Crystal	System	Functional	Remark	Result
glassy 60.9La2O3·13Al2O3·17.4ZrO2·8.7HfO2	-	r2SCAN+rVV10	a learned potential made the glass	harmonic lattice specific heat C_V at 100 K 0.174 J/(g K); harmonic lattice specific heat C_V at 150 K 0.248 J/(g K); harmonic lattice specific heat C_V at 200 K 0.300 J/(g K); harmonic lattice specific heat C_V at 250 K 0.336 J/(g K); harmonic lattice specific heat C_V at 300 K 0.361 J/(g K); harmonic lattice specific heat C_V at 400 K 0.391 J/(g K)
glassy Ge20Te72Se8	-	r2SCAN+rVV10	a learned potential made the glass	harmonic lattice specific heat C_V at 500 K 0.219 J/(g K); harmonic lattice specific heat C_V at 600 K 0.220 J/(g K)
glassy 47SnO2·30ZnO·23ZrO2	-	r2SCAN+rVV10	a learned potential made the glass	harmonic lattice specific heat C_V at 100 K 0.177 J/(g K); harmonic lattice specific heat C_V at 150 K 0.265 J/(g K); harmonic lattice specific heat C_V at 200 K 0.333 J/(g K); harmonic lattice specific heat C_V at 250 K 0.383 J/(g K); harmonic lattice specific heat C_V at 300 K 0.419 J/(g K); harmonic lattice specific heat C_V at 400 K 0.464 J/(g K)
amorphous ZrSiO4	N on O's site, mean over sites	HSE06	this method failed its lab check; a learned potential made the glass	(0/1+) defect level above the top of the valence band 1.99 eV; donor ionization energy (0/1+) 3.58 eV; acceptor ionization energy (1-/0) 2.19 eV; (1-/0) defect level below the bottom of the conduction band 3.38 eV; (1-/1+) defect level above the top of the valence band 2.09 eV; (1-/1+) defect level below the bottom of the conduction band 3.48 eV
glassy 48.4GeO2·34.1ZrO2·9.9Nb2O5·7.7SiO2	-	r2SCAN+rVV10	a learned potential made the glass	dielectric constant (electronic part) 3.61; static relative permittivity 11.9
glassy B5C95 (density 3.021 g/cm³)	-	r2SCAN+rVV10	a learned potential made the glass	harmonic lattice specific heat C_V at 100 K 0.0580 J/(g K); harmonic lattice specific heat C_V at 150 K 0.169 J/(g K); harmonic lattice specific heat C_V at 200 K 0.325 J/(g K); harmonic lattice specific heat C_V at 250 K 0.501 J/(g K); harmonic lattice specific heat C_V at 300 K 0.680 J/(g K); harmonic lattice specific heat C_V at 400 K 1.00 J/(g K)
glassy Ge18As32Se31S19	-	r2SCAN+rVV10	a learned potential made the glass; this method failed its lab check; its conductivities tend to be low	k_AF (T = 100 K) 0.142 W/mK; k_AF (T = 150 K) 0.152 W/mK; k_AF (T = 200 K) 0.156 W/mK; k_AF (T = 250 K) 0.158 W/mK; k_AF (T = 400 K) 0.161 W/mK; k_AF (T = 500 K) 0.161 W/mK
a-Co72Ta11Fe10Zr7	-	r2SCAN	a learned potential made the glass; some cells are partly ordered	density 9.87 g/cm^3
glassy 26.1Al2O3·50.7ZnO·23.1In2O3	-	r2SCAN with HSE06's shift	a learned potential made the glass	n (λ = 633 nm) 1.903
glassy (HfO2)0.66(ZrO2)0.34	-	r2SCAN+rVV10	a learned potential made the glass	dielectric constant (electronic part) 4.45; static relative permittivity 21.2
glassy 83TiO2·11.7Al2O3·5.3Nb2O5	-	r2SCAN+rVV10	a learned potential made the glass	dielectric constant (electronic part) 5.10; static relative permittivity 25.5
glassy Ta28.57O71.43	Br replacing O (Br(O))	HSE06	this method missed its lab check; a learned potential made the glass	std. dev. over sites, vertical level vs. VBM, 0 → +1 0.40 eV
glassy 69HfO2·17Al2O3·14ZrO2	-	r2SCAN with HSE06's shift	a learned potential made the glass	calculated Tauc optical gap 5.497 eV; n (λ = 633 nm) 2.000
a-Co87B13	-	r2SCAN	a learned potential made the glass	density 8.586 g/cm^3; average number of nearest neighbors per atom 12.355; mean bond length 2.438 Å; formation energy per atom 0.066 eV atom⁻¹
glassy In40O60	O interstitial (O(i))	HSE06	this method missed its lab check; a learned potential made the glass; only 3 of 6 sites gave a value	std. dev. over sites, vertical level vs. VBM, -1 → 0 0.03 eV
glassy 48.9SiO2·23.7Nb2O5·20.1Ta2O5·7.2PbO	-	r2SCAN+rVV10	a learned potential made the glass	harmonic lattice specific heat C_V at 100 K 0.174 J/(g K); harmonic lattice specific heat C_V at 150 K 0.257 J/(g K); harmonic lattice specific heat C_V at 200 K 0.321 J/(g K); harmonic lattice specific heat C_V at 250 K 0.372 J/(g K); harmonic lattice specific heat C_V at 300 K 0.412 J/(g K); harmonic lattice specific heat C_V at 400 K 0.469 J/(g K)